Simulation summary

| Crystal | Symmetry | System | Method | Result |
|---|---|---|---|---|
| AlIn3NSb3 | #38 | +1.5% shear strain between [010] and [001] | DFT-r2SCAN | mean distance to the nearest neighbour 2.426 Å; shortest distance from In to its first shell of neighbours 2.215 Å; longest distance from In to its first shell of neighbours 2.392 Å |
| AgNCO | #11 | -3% uniaxial strain along [100] | r2SCAN+D3(BJ)-ATM | theoretical band gap 3.34 eV |
| Ni6VTa | #65 | - | DFT-PBEsol | lowest optical phonon at the zone centre (negative if imaginary) 117.0 cm⁻¹ |
| Sc6SiGeC2 | #225 | +1.6% biaxial strain in the (001) plane, other dimensions held | DFT-r2SCAN | density of states within about 0.2 eV of the Fermi level 0.471 states/eV per atom; energy relative to the unstrained cell 8.042 meV/atom; mean in-plane stress, positive in tension 4.424 GPa |